Calculated properties

binary-encounter-Bethe (BEB) theory on G0W0 levels//ωB97X-D3(BJ) predicts that gaseous CoF2(NH2) (name: amidodifluorocobalt) (remark: not checked against measurements) has a total electron-impact ionization cross section at 100 eV of 8.32 Å², a total electron-impact ionization cross section at 200 eV of 7.68 Å², a total electron-impact ionization cross section at 500 eV of 5.19 Å² and a total electron-impact ionization cross section at 1000 eV of 3.34 Å².

rev-vdW-DF2 predicts that the reaction Rh(MeCp)(chd)* + O* → Rh(MeCp)* + cyclo[CH(O)CH2CH2CHCHCH]* on Rh(111) precovered with 7.6 O per nm² (1.57 nm² cell, chd: 1,3-cyclohexadiene) (remark: this method missed its lab check on clean surfaces' barriers; includes a transfer of charge that depends on the cell, and is probably overstated; the layer has a lower arrangement that the search missed; the layer rearranges into a higher form than its reference, and a lower one may exist; the search may have missed a lower arrangement of the layer; the path may rise further; only an estimate, as no saddle converged) has an activation barrier from the separately adsorbed reactants of 1.37 eV.

RPBE on r2SCAN geometries predicts that Co diffusion via vacancies in cubic ScAl in Pm-3m (substituting for Sc, as a complex with a vacant Sc site) has a magnetic moment of Co (in the lowest state) of 0.1 μB.

DFT (r2SCAN) gives F at a vacancy trap on the Nb sublattice of hexagonal NbB2 in P6/mmm (F in a 1B shell, host B pushed off the lattice, vacancy formation included, source HF, product H2, removed Nb as the pure element) (remark: not checked against measurements; the real crystal is probably full of vacancies, unlike this ideal one) a solution energy (without zero-point energy) of 4.08 eV and a solution energy (with zero-point energy) of 4.06 eV.